Task: estimate the r2SCAN on HSE06 geometries result for Rh on Si's site in diamond cubic Si (Fd-3m) (charge 0, spin 1/2, about C3v symmetry, nucleus: Si with 1 Rh at 2.30 Å and 3 Si at 2.35 to 2.39 Å, 3.9 Å from the atom with the most spin, mean of 3 alike) (remark: sensitive to the k-mesh; the isotropic part lacks core polarization).
Answer: isotropic hyperfine interaction with the ²⁹Si nucleus -4.51 MHz and silicon-29 dipolar hyperfine coupling constant (A∥ − A_iso)/2 -2.53 MHz